Calculations on B-doped wurtzite AlN with B on 16.7% of cation sites ((0001) layer biaxially strained by +3%, one Al40B8N48 quasirandom cell, no configurational averaging) with r2SCAN+rVV10 yield a crystallographic density of 3.192 g/cm^3, an effective polar phonon frequency normal to the c axis of 606 cm-1 and an effective frequency of polar phonons polarized along c of 598 cm-1.
With r2SCAN+rVV10, we obtain for tetragonal (P42/nmc) ZrO2 with Ba on 3.12% of the cation sites and compensating vacancies on 1.56% of the O sites (clamped to the polar phase's (001) plane at -2% biaxial strain, in its own lowest orientation, one quasi-random Zr31BaO63 cell) a crystallographic density of 6.114 g/cm^3 and an effective polar-mode frequency of 206 cm-1.